Calculated properties

We ran r²SCAN+rVV10 on I4/mmm SrGa4(101) on P-3m1 Ge2Sb2Te5(0001) (remark: this method failed a lab check: work of separation) and found that its work of separation is 0.89 J/m².

When F-43m SiGe(110) on F-43m SiC(110) is calculated with r²SCAN+rVV10 with HSE06 band edges, the valence offset (film less substrate) is 1.77 eV and the conduction offset (film less substrate) is 0.55 eV.

We ran r²SCAN with HSE06 band edges on the In2AsP (001)/Pt5Ga3 interface (remark: this method failed its lab check) and found that its electron barrier is 0.03 eV and its hole barrier is 0.72 eV.

When cubic Pd13Te3 (100)/cubic SrS (100) is calculated with r²SCAN+rVV10 with HSE06 band edges (remark: this method failed a lab check: a barrier's change between two metals on one substrate), the electron barrier is 1.48 eV and the hole barrier is 1.94 eV.

When Pt(001) on MgTiO3(10−14) (ilmenite structure) is calculated with r²SCAN+rVV10, the spacing is 1.71 Å.

We ran r²SCAN with HSE06 band edges on AuSn on Ga2AsP(110) (remark: this method failed its lab check) and found that its electron barrier is 1.23 eV and its hole barrier is 0.57 eV.

When the c-BN (110)/orthorhombic AlGaN2 (100) [wurtzite (11-20)] interface is calculated with r²SCAN+rVV10, the work of separation is 1.26 J/m², the shortest distance across is 1.45 Å and the interface dipole is 0.98 eV.

We ran r²SCAN+rVV10 with HSE06 band edges on Ca (111)/AlN (10−10) (wurtzite type) and found that its electron barrier is 2.26 eV.

We ran r²SCAN on TiAl on InGaP2(110) and found that its interface energy is -0.40 J/m².

When the SiO2 (100) (P41212)/cubic FeCo (110) interface is calculated with r²SCAN+rVV10 (remark: this method missed its lab check), the static permittivity of the film along the normal is 4.11.

We ran r²SCAN on the 4H-SiC (0001)/TaIr interface and found that its interface energy is 0.72 J/m².

When PdSb on α-Ga2O3(0001) is calculated with r²SCAN with HSE06 band edges (remark: this method failed its lab check), the electron barrier is 1.65 eV and the hole barrier is 2.97 eV.

When monolayer MoSSe (Se side down) on NbN(100) is calculated with r²SCAN+rVV10, the unrelaxed work of separation is 0.931 J/m², the spacing is 2.881 Å, the work function of the contact is 3.186 eV and the change of vacuum level on adding the sheet is 1.535 eV.

We ran HSE on Ge_Ga substitutional defect at the interface between Pt(001) and GaAs(001) (1.56 x 10^14 cm^-2) (remark: the reference site may not be converged; an idealized interface; the same calculation in r2SCAN failed its lab check on Si and Ge) and found that its segregation energy (from the interior of GaAs) is -1.32 eV.

We ran r²SCAN+rVV10 on the hexagonal Ta2GaC (0001)/tetragonal Si3Ge (112) [diamond structure (110)] interface (remark: this method failed a lab check: work of separation) and found that its work of separation is 4.04 J/m².

We ran r²SCAN+rVV10 on the hexagonal WC (11-20)/orthorhombic Si2N2O (100) interface and found that its shortest distance across is 2.03 Å and its interface dipole is -0.69 eV.